{"formula": "SiH3CH3* splitting into CH3* and SiH3* on the (111) facet of C54-TiSi2, Si-terminated, with 4.4 CH3CH(CH3)O per nm² preadsorbed", "case": "supercell area of 1.36 nm²", "xc": "harmonic transition-state theory on RPBE//rev-vdW-DF2", "remark": "the surface itself rearranges; the layer rearranges into a higher form than its reference, and a lower one may exist; an adsorbed state may be short-lived; the layer has a lower arrangement that the search missed; counts from the reactant's rearranged layer; the top may be too high, as its layer is in a higher form than the reactant's; the search may have missed a lower arrangement of the layer", "log10 of the backward rate constant in site⁻¹ s⁻¹ at 300 °C and unit coverages": 11.6}
{"formula": "fluorine substituting for oxygen in amorphous indium gallium oxide with In:Ga = 1:1", "case": "Ga–O bond distances of 1.85, 1.88 and 2.04 Å at this oxygen site before the defect is introduced", "xc": "r2SCAN", "remark": "a learned potential made the glass; not checked against measurements; one site in one model; includes a lasting rearrangement of the glass", "Fermi level, counted upwards from the conduction band minimum, at which the ion takes two electrons and parts into a neutral O vacancy and a distant ion (charge +1) [eV]": 1.03}
{"formula": "a shorted capacitor of polar (Pca21) ZrO2 (001) between Ti-ended TiN(111) electrodes", "case": "8 cation planes thick, rock-salt TiN strained to fit the film, abrupt single-domain model, polarization counted from cubic fluorite, with 1/2 O removed for each outermost cation at its top interface, polarized away from the top interface", "xc": "spin-polarized r2SCAN+rVV10 on geometries relaxed without spin", "remark": "the same calculation in HSE06 missed its lab check", "Φn (P pointing away from the interface) [eV]": 0.83, "electron Schottky barrier height with polarization pointing toward the interface [eV]": 0.59, "hole barrier height for polarization directed away from the interface [eV]": 3.62, "Φp (P pointing toward the interface) [eV]": 3.86}
{"formula": "MFM capacitor at V = 0 (film: Pca21 Hf0.5Zr0.5O2 (001), both electrodes: RuO2 (100) with O termination)", "case": "8 cation planes thick, ordered alloy, rutile RuO2 strained to fit the film, abrupt single-domain model, polarization counted from cubic fluorite, with 1/2 O removed and 1/2 N added for each outermost cation at its top interface", "xc": "TASK on r2SCAN+rVV10 geometries", "remark": "not checked against measurements; an electrode reconstructed; sensitive to spin; such voltages were far off in lab checks, mostly with the wrong sign", "built-in voltage (ΦBn,top − ΦBn,bottom)/q at D = 0 [V]": -0.86}
{"formula": "MFM capacitor at V = 0 (film: Pca21 Hf0.5Zr0.5O2 (001), both electrodes: TiN (111) with Ti termination)", "case": "10 cation layers, ordered alloy, rock-salt TiN strained to match the film, abrupt interfaces, single domain, polarization referenced to cubic fluorite", "xc": "LDA on r2SCAN+rVV10 geometries", "remark": "the same calculation in r2SCAN+rVV10 missed its lab check; includes any change in the interface's bonding", "electron barrier change ΔΦn upon polarization switching (away from the electrode minus toward it) [eV]": 0.37}
{"formula": "gaseous RhOBr", "case": "name: bromooxorhodium", "xc": "binary-encounter-Bethe (BEB) theory on G0W0 levels//ωB97X-D3(BJ)", "remark": "not checked against measurements", "total EI cross section (70 eV) [Å²]": 11.3, "total EI cross section (100 eV) [Å²]": 11.1, "total EI cross section (200 eV) [Å²]": 9.00, "total EI cross section (500 eV) [Å²]": 5.42, "total EI cross section (1000 eV) [Å²]": 3.32}
{"formula": "Si", "case": "tellurium–indium complex (Te_{Si}–In_{Si}), charge 0, spin 1/2, about C3v symmetry, nucleus: Si with 4 Si at 2.36 Å, 4.48 Å from the atom with the most spin, mean of 3 alike", "xc": "DD-PBE0 on HSE06 geometries", "remark": "the cell is far too small for this state; the isotropic part lacks core polarization", "²⁹Si isotropic hyperfine coupling constant [MHz]": -21.9, "²⁹Si anisotropic hyperfine parameter b (with A∥ = a + 2b) [MHz]": 0.04}
{"formula": "quartz (SiO2)", "sg": "P3221", "case": "oxygen–zirconium complex (O_{i}–Zr_{Si}), charge +1, spin 1/2, about C1 symmetry, nucleus: Si with 4 O at 1.60 to 1.62 Å, 3.61 Å from the atom with the most spin", "xc": "PBEsol on HSE06 geometries", "site spin magnetisation (Voronoi-cell integration) [electrons]": 0.001}
{"formula": "GaN", "case": "hydrogen–fluorine complex (H_{i}–F_{N}), net magnetization 0 μB (q = +3), 1 μB (q = +2)", "xc": "HSE06", "remark": "one charge is never the lowest (negative U); the pair isn't bound at some charges; one vibration describes it poorly; from an extrapolated curve; such barriers missed their lab check, and real ones can be far lower", "Eb,n (classical, CC diagram, q = +3 before capture) [eV]": 0.02, "nonradiative electron capture barrier in the Marcus approximation, charge state +3 before capture [eV]": 0.04, "Marcus activation energy for hole capture by the defect in charge state +2 [eV]": 0.59}
{"formula": "O at the Σ3(112)[1-10] symmetric tilt GB in fcc Al", "case": "segregant areal density 1.28 nm^-2", "xc": "RPBE", "remark": "the same calculation in r2SCAN missed its lab check", "strongest-binding-site segregation energy, relative to the most stable site in bulk Al (negative if bound) [eV]": -0.14}
{"formula": "adsorbate-free W(110) surface", "case": "ordered monolayer of the carboxylic acid C7H5F9O2 (R-COOH → RCOO* + ½ H2, R = 1H,1H,2H,2H-perfluorohexyl)", "xc": "rev-vdW-DF2", "remark": "not checked against measurements; a small difference, which magnifies errors; at one density or more, a carboxylate has bent over, and binds through its carbon too", "grafting energy per additional molecule between grafting densities of 2.36 and 2.83 nm⁻² (negative = favourable) [eV]": -1.7, "grafting energy per additional molecule between grafting densities of 2.83 and 3.54 nm⁻² (negative = favourable) [eV]": -2.9}
{"formula": "monoclinic HfO2", "sg": "P21/c", "case": "Sr on Hf's site next to interstitial Cu, charge 0, spin 1/2, about C1 symmetry, nucleus: Hf with 7 O at 2.04 to 2.24 Å and 1 Cu at 2.55 Å, 2.55 Å from the atom with the most spin", "xc": "r2SCAN on HSE06 geometries", "site spin magnetisation (Voronoi-cell integration) [electrons]": -0.006}
{"formula": "gaseous TeS", "case": "name: tellurium monosulfide", "xc": "binary-encounter-Bethe (BEB) theory on G0W0 levels//ωB97X-D3(BJ)", "remark": "this method missed its lab check", "maximum total EI cross section [Å²]": 9.57}
{"formula": "a free-standing (101) film of 6 cation layers cut from anatase (I41/amd) TiO2", "case": "2×1 cell, bare, doped with 1 Zn for Ti and 1 O vacancy per 39 Å² cell, dopants in the second cation layer", "xc": "PBEsol on r2SCAN+rVV10 geometries", "remark": "the same calculation in r2SCAN+rVV10 missed its lab check", "dopant segregation energy referenced to the mid-film site, negative when segregation is favored [eV per Zn]": -0.182}
{"formula": "reaction Co(tmeda)(CH3)Cl* + H* → Co(tmeda)Cl* + CH4* on Co(0001)", "case": "tmeda: tetramethylethylenediamine", "xc": "harmonic transition-state theory on rev-vdW-DF2", "remark": "this method missed its lab check on barriers; the barrier may be far too high, as the path may not begin at the reactant's lowest pose; only an estimate, as no saddle converged; further bonds break past the saddle", "common logarithm of the rate constant of the forward reaction in s⁻¹ per site, at 200 °C and unit coverages": -3.7, "common logarithm of the rate constant of the forward reaction in s⁻¹ per site, at 300 °C and unit coverages": -0.9, "common logarithm of the rate constant of the forward reaction in s⁻¹ per site, at 400 °C and unit coverages": 1.1}
{"formula": "2H-MoS2", "case": "hydrogen–vacancy complex (H_{i}–V_{S}), 2H polytype, at the measured lattice, charge -1, C3v symmetry, local vibrational mode: the highest of 2", "xc": "PBEsol", "harm. freq. [1/cm]": 1082}